Calculated properties

Q: What does transition-state theory on ωB97M-V//r²SCAN+rVV10 give for the reaction C4H11O3Si* + H* → C4H10 + H2O3Si* at a full inhibitor layer of butyltrihydroxysilane (bound by Si(nBu)(OH)3 → SiC4H11O3* + H*; 2.8 per nm²) on methylated amorphous SiO2 (a model of SiOCH), with 2.8 Si-CH3 and 1.4 OH per nm² (1.45 nm² cell) (remark: r2SCAN+rVV10 missed its lab check on layers' densities and losses; one patch of a glass that a learned potential made; the slab may have a lower form)?
A: The Arrhenius E_a of the forward reaction at 250 °C is 2.54 eV, the log10 of the forward reaction rate constant in s⁻¹, T = 250 °C is -11.6, the decadic logarithm of the reverse reaction rate constant, k in s⁻¹, at 250 °C is -21.1 and the log10[k_des(product) (s⁻¹)] at 250 °C is 12.8.

Q: What does r²SCAN+rVV10 give for the reaction C4H11OSi* + H* → C4H12OSi at a full inhibitor layer of butylsilane (bound by SiH3(nBu) + H* → SiC4H11* + H2; 2.7 per nm²) on a-Al₂O₃ slab with 7.2 surface OH per nm² (1.11 nm² supercell) (remark: this method missed its lab check on layers' densities and losses; one patch of a glass that a learned potential made; the reference surface relaxed to a lower form; the slab has a lower form)?
A: The activation barrier is 0.48 eV, the heat of reaction at the DFT energy level (ΔE), to adsorbed products is 0.36 eV, the reaction energy to the separated products is 1.73 eV and the desorption energy of the gaseous by-product is 1.37 eV.

Q: What does DFT-r2SCAN give for self-trapped holes (a peroxide at charge +2) in amorphous In-Ga-Zn oxide (In:Ga:Zn = 5:1:3) (on atoms within a few Å of an O site at the top of the valence band, originally bonded to Zn at 1.90 Å, Zn at 1.94 Å, Zn at 1.95 Å, In at 2.64 Å) (remark: a learned potential made the glass; not checked against measurements, and a related check on crystals missed; a single hole may be bound too weakly; one site in one model)?
A: The E_CBM - E(2+/+) is 1.01 eV, the donor ionization energy (+/0) is 0.91 eV, the E(2+/+) - E_VBM is 0.07 eV and the E(+/0) - E_VBM is 0.17 eV.

Task: estimate the r²SCAN-D4//ωB97X-D3(BJ) result for dissociative ionization of gaseous C₂HCl₃ into CCl₂CH + Cl⁺ + 2 e⁻ by electron impact (parent molecule: trichloroethylene).
Answer: thermochemical threshold at 0 K 16.93 eV

Task: estimate the RPBE on r²SCAN+rVV10 geometries result for a wurtzite Al₀.₆₇Sc₀.₃₃N(0001) capacitor with short-circuited Pt(111) electrodes (8 cation planes thick, ordered alloy with zigzag chains of the rarer cation, at +2% biaxial strain, fcc Pt strained to fit the film, abrupt single-domain model) (remark: the same calculation in HSE06 missed its lab check).
Answer: electron injection barrier at the electrode from which the polarization points away 1.40 eV, electron barrier height for polarization directed toward the interface 1.50 eV, hole injection barrier at the electrode from which the polarization points away 1.05 eV and hole barrier height for polarization directed toward the interface 0.95 eV

Q: What does scalar-relativistic CCSD(T) give for a pair of neutral Na and Co atoms in vacuum (lowest state found, impact parameter b = 0, vs. E_cm) (remark: not checked against measurements)?
A: The distance of closest approach r_0 at E = 1000 eV is 0.4174 angstrom.

Q: What does rev-vdW-DF2 give for IrH(PF₃)₃_ad → Ir(PF₃)₃_ad + H_ad on IrSi (011) (Si-terminated, axes b < a < c)?
A: The d_TS(Ir-H), breaking bond is 2.15 angstrom, the ν_imag of the transition state (magnitude, slab frozen) is 296 cm⁻¹, the transition-state net Bader charge of the adsorbate is -0.22 e and the ZPE correction to the forward barrier is -0.03 eV.

Q: What does RPBE give for a (112) twin in C54-type TiSi₂ (with a the shortest axis and c the longest) (remark: not checked against measurements)?
A: The E_GB is 1.039 J m⁻².

Q: What does HSE06//r²SCAN+rVV10 give for the reaction N(surface) + 3 HF(g) → 3 F(surface) + NH3(g) on originally bare AlN(101̄0) in which 4.3 N per nm² were replaced by 3 F apiece (0.93 nm² surface cell) (remark: not checked against measurements; a rebuilt layer, which a real surface needn't reach)?
A: The average reaction energy from zero to this coverage is -5.26 eV and the mean energy of reaction for raising the coverage from 3.2 per nm² to this value is -3.87 eV.

Q: What does r²SCAN+rVV10 give for one H2 molecule in low-k organosilicate glass (SiCOH) with a 1:1 CH3:Si ratio (Si₂₂C₂₂O₃₃H₆₆ supercell) (most favorable site in one cell, center to nearest glass atom 2.7 Å before insertion, shortest contact after insertion 2.54 Å for H–H, no thermal motion) (remark: the glass is a bond-switching model)?
A: The sum of the net Bader charges of the molecule's atoms is 0.00 e, the molecular bond length is 0.746 angstrom, the Δr_max of the host atoms is 0.06 angstrom and the glass-network distortion energy ΔE_dist is 0.00 eV.

Task: estimate the r²SCAN ΔSCF result for an added O atom (bonded to 5 Ti at 2.05 to 2.29 Å; 2.3 Å into the electrode from the electrode's outer plane) at interstitial O (2.3 Å into the electrode from the electrode's outer plane) in a stack of m-phase HfO₂(010) film between TiN(001) contacts with 3.7 added oxygen atoms per square nanometer (remark: atoms' shifts narrowly missed their lab check; one small model of the interface; includes a wider rearrangement of the stack; atoms move off their sites; the shift's zero is unsure by a few tenths of an eV; includes this model's interface dipole).
Answer: O 1s XPS chemical shift relative to the average binding energy 3–5.5 Å from the metal electrode in defect-free monoclinic HfO₂(010) -0.20 eV

Task: estimate the rev-vdW-DF2//r²SCAN+rVV10 result for the reaction TaCl5 → TaCl4* + Cl* on clean (111) surface of copper (0.88 nm² supercell) (remark: not checked against measurements).
Answer: ΔE_rxn (separated reactants → adsorbed products, surface annealed) -1.32 eV